Calculated properties

Q: What does r2SCAN give for Mn diffusion along the Σ19 (331)[1-10] symmetric tilt grain boundary in fcc Cu (remark: this method missed its lab check)?
A: The relative energy of substitutional Mn, referenced to the most stable Mn state there is 0.00 eV, the energy of substitutional Mn paired with an Cu-site vacancy, relative to the lowest-energy Mn state there is 0.40 eV and the energy of the Mn interstitial/interstitialcy relative to the lowest-energy Mn configuration there is 0.71 eV.

Q: What does r2SCAN give for Mn migration in bulk Rh (remark: this method missed its lab check)?
A: The relative energy of substitutional Mn, referenced to the most stable Mn state there is 0.00 eV and the energy of substitutional Mn paired with an Rh-site vacancy, relative to the lowest-energy Mn state there is 1.77 eV.